Simulation summary

## triclinic Cd6SeTe5 [#1], neutral O at an interstitial site, simulation box of 24 atoms
r2SCAN+D3(BJ) results
calculated widest gap near the Fermi level: 1.190 eV
calculated gap between filled and empty levels: 1.190 eV

## rhombohedral Ti2SiN [#166]
HISS results
density of states within about 0.4 eV of the Fermi level: 0.528 states/eV per atom

## tetragonal Hf-Ta-Rh compound Hf3TaRh2 [#123]
PET-MAD-S 1.6 (machine-learned potential) results
bulk modulus: 145 GPa

## trigonal Mg-Y-Pt-Al compound Mg3Y3Pt2Al [#157]
MS-B86bl results
density of states within about 0.4 eV of the Fermi level: 0.666 states/eV per atom

## Nb8Ir [I4/mmm], (110) surface, 6.8 Å film
r2SCAN results
density of states within about 0.2 eV of the Fermi level: 1.002 states/eV per atom

## monoclinic Nb-Mo-Al compound NbMo2Al8(100) surface [#12], 4.5 Å thick film
r2SCAN results
mean distance to the nearest neighbour: 2.620 Å
distance between the film's outermost nuclei: 3.768 Å
shortest distance between two atoms: 2.363 Å

## trigonal Pd-Au-In compound Pd2Au3In3 [#157], neutral Au on the Pd site, 24-atom supercell, referenced to the pure elements
PET-OMat-S (machine-learned potential) results
defect formation energy: 0.82 eV

## Zr2PdGe2 [C2/m]
HSE06 results
density of states within about 0.4 eV of the Fermi level: 0.354 states/eV per atom

## CaZn3Al [I4mm], (100) surface, 10.4 Å film
r2SCAN results
calculated band gap: 0.00 eV

## SrAu2Ag2 [I4/mmm]
SevenNet-l3i5 (machine-learned potential) results
bulk modulus: 68 GPa

## KLiCrO4 [I-4], (100) surface, 13.8 Å film
PBEsol results
surface energy: 0.23 J/m²

## tetragonal Co-Cu compound Co4Cu(101) surface [#87], 8.9 Å thick film
r2SCAN+rVV10 results
net moment: 1.52 μB per atom

## monoclinic scandium copper silicide Sc2Cu2Si3 [#11]
LDA results
density of states within about 0.4 eV of the Fermi level: 0.294 states/eV per atom

## TiVWMn [F-43m]
PBEsol results
elastic constant C44: 56.78 GPa
Poisson's ratio (Hill average): 0.355
longitudinal speed of sound in a polycrystal: 5.604 km/s
transverse speed of sound in a polycrystal: 2.653 km/s
elastic Debye temperature: 373.6 K

## cubic Ca-La-In-Ga compound CaLaInGa [#216]
MVS results
density of states within about 0.2 eV of the Fermi level: 0.573 states/eV per atom
mean Fermi velocity: 5.679 10⁵ m/s

## tetragonal copper titanium indium selenide CuTi4InSe8 [#119], neutral vacancy on the Se sublattice (next to 1 Cu and 3 Ti), simulation box of 28 atoms
PBEsol results
density of states within about 0.4 eV of the Fermi level: 0.586 states/eV per atom
spin polarisation near the Fermi level: 22.63 %
net spin moment of the cell: 4.016 μB
largest spin moment on one atom: 0.541 μB

## Ta2WMo [F-43m], neutral W vacancy, 32-atom cell
r2SCAN results
mean outward shift of the defect site's first shell of neighbours: -0.054 Å
largest shift of a host atom: 0.111 Å

## orthorhombic Mg-Pd-Zn compound MgPd2Zn [#71]
r2SCAN results
density of states within about 0.4 eV of the Fermi level: 0.237 states/eV per atom
shear modulus (Hill average): 52.33 GPa
Young's modulus (Hill average): 138.5 GPa
Poisson's ratio (Hill average): 0.323
longitudinal speed of sound in a polycrystal: 4.835 km/s
transverse speed of sound in a polycrystal: 2.473 km/s

## triclinic Ca-Zn-Bi compound Ca2Zn2Bi3 [#2], neutral Ca on the Zn site (site 2 of 2), 28-atom supercell, referenced to the pure elements
r2SCAN+rVV10 results
defect formation energy: -0.84 eV

## trigonal Bi3Te2S [#164], Cd dopant on a Bi site (next to 6 Te), doped with 4.17% cadmium
BEEF-vdW results
calculated gap between filled and empty levels: 0.000 eV

## monoclinic HgCN2 [#14], As dopant on a C site, 1 of 8 replaced
optB88-vdW results
remark: doubtful: it includes the strain energy of another functional's geometry
substitution energy: 2.77 eV

## orthorhombic Ag-Zn-Ga compound Ag4Zn8Ga [#25], Cd dopant on an Ag site (site 3 of 4), doped with 25% cadmium
r2SCAN results
lattice constant a: 2.841 Å
lattice constant b: 4.355 Å
lattice constant c: 16.98 Å
mean distance from the doped site to its 12 nearest neighbours: 2.846 Å
change in volume per atom: 2.344 %

## orthorhombic Ge3C2 [#44], neutral vacancy on the Ge sublattice (next to 2 C), simulation box of 30 atoms
HSE03 results
density of states within about 0.4 eV of the Fermi level: 0.127 states/eV per atom

## orthorhombic Sn2HfSiO8 [#71]
PBEsol results
mean electronic relative permittivity: 4.399
long-wavelength refractive index (mean over directions): 2.097

## Sn2Ge2SeS5 [P21]
rev-vdW-DF2 results
energy of formation: -0.47 eV per atom

## tetragonal scandium aluminum germanide ScAlGe [#129], Ta dopant on a Sc site, 1 of 8 replaced
r2SCAN results
density of states within about 0.4 eV of the Fermi level: 0.421 states/eV per atom

## orthorhombic mercury sulfide HgS(100) surface [#31], 9.6 Å thick film
CHGNet 0.3.0 (machine-learned potential) results
surface energy: 0.00 J/m²

## tetragonal Mg-Ti-Cu-In compound MgTiCu4In2 [#123], Pt dopant on a Cu site, 1 of 16 replaced
r2SCAN+SOC results
remark: doubtful: it includes the strain energy of another functional's geometry
substitution energy: -1.34 eV

## tetragonal Pt-Cu compound PtCu4(001) surface [#87], 5.5 Å thick film
r2SCAN results
surface energy: 1.80 J/m²

## orthorhombic gadolinium palladium gallium silicide GdPd2Ga2Si [#65]
HSE06 results
net moment: 1.18 μB per atom

## RhCu5 [P4/mmm], (110) surface, 11.0 Å film
r2SCAN+SOC results
remark: doubtful: it includes the strain energy of another functional's geometry
surface energy: 1.86 J/m²

## orthorhombic Ba4SeTe3 [#47], neutral vacancy on the Ba sublattice (site 1 of 3), simulation box of 32 atoms
r2SCAN results
mean outward shift of the defect site's first shell of neighbours: 0.051 Å
largest shift of a host atom: 0.083 Å